Computed values

Formula, Space group, System, Method, Remark, Result
Co1 H6 K2 Mg1, P-3m1, "(11-20) slab, d_slab = 11.5 Å", GGA-PBEsol, -, specific surface energy 0.3 J m-2
In4 Sc5 Zr1, P4/mmm, "(101) slab, d_slab = 9.7 Å", MS1, doubtful: it includes the strain energy of another functional's geometry, specific surface energy 1.4 J m-2
LT-TiPtGe, -, "substitutional Re on the Ge site (Re_Ge), 1 out of 8", AM05, -, net spin magnetisation per cell 0.977 μB; maximum site-projected spin moment 0.380 μB
NbWAlC, P-3m1, "neutral C vacancy (next to 6 W), 32-atom cell", r²SCAN, -, mean outward NN displacement Δr around the defect -0.131 Å; largest displacement of a host atom 0.131 Å